First-principles data

formula; symmetry; system; functional; remark; result
InGa2Al4N7; R3m; neutral vacant Al site (VAl) (site 4 of 4), 42-atom cell, from the pure elements; GGA-PBEsol; -; energy of formation 9.30 eV
InAl4AsSb4; R3m; Pb substituting for In, 1 in 4; SevenNet-0 (machine-learned potential); -; energy of substitution 0.52 eV
Zr2PdNi2; -; (100) thin film, about 10 Å thick (on the ordered crystal's own axes); HSE; -; calculated bandgap energy 0.00 eV
Nb2FePtSn2; Fdd2; Tl atom occupying a Sn lattice site (TlSn), 1 in 8; GGA-PBEsol; -; largest on-site spin moment 0.361 μB
Sc4AsSe4; I4/m; (001) face, 8.1 Å film; r²SCAN; -; surface energy σ 0.44 J m-2
PdS; P63/mmc; (11-20) surface, 10.8 Å film; GGA-PBEsol; -; surface energy σ 0.61 J m-2
Sr2AuSb; Fm-3m; (110) face, 13.7 Å film; HSE; -; surface energy σ 0.53 J m-2
FrZnBi; P-6m2; -; r2SCAN+SOC; doubtful: it includes the strain energy of another functional's geometry; formation energy per atom -0.34 eV/atom
Ti2Ag3; P4/nmm; -; PBEsol+DMFT; -; "largest local d moment surviving at long times in the paramagnet 0.627 μB; maximum equal-time d-shell moment 1.783 μB; mass enhancement factor 1.636"
FePtCu2; P4mm; (110) surface, 5.7 Å film; HSE; -; net spin moment 0.93 Bohr magnetons per atom
Ta8Cr; I4/mmm; (110) face, 6.9 Å film; HSE; -; calculated bandgap energy 0.00 eV
Li2HgBr4; P-42m; Sb atom occupying a Hg lattice site (SbHg), 1 in 4; HSE; doubtful: it includes the strain energy of another functional's geometry; energy of substitution 2.00 eV
Na2LiRhH6; Fm-3m; neutral vacant Li site (VLi), 40-atom cell; rSCAN; -; "total spin moment per cell 1 μB; largest on-site spin moment 0.050 μB"
Sr3HfFe2O9; P-3m1; Ru atom occupying a Fe lattice site (RuFe), 1 in 6; HSE; -; "calculated maximum bandgap in the neighbourhood of the Fermi energy 1.127 eV; total spin moment per cell 24 μB"
CsLiI2; Immm; -; GGA-PBEsol; -; "calculated maximum bandgap in the neighbourhood of the Fermi energy 3.701 eV; calculated energy gap between occupied and unoccupied states 3.701 eV"
CaLa2BSn; C2/m; -; r²SCAN; -; density of electronic states g(E) within roughly 0.4 eV on either side of the Fermi level 0.548 states/eV per atom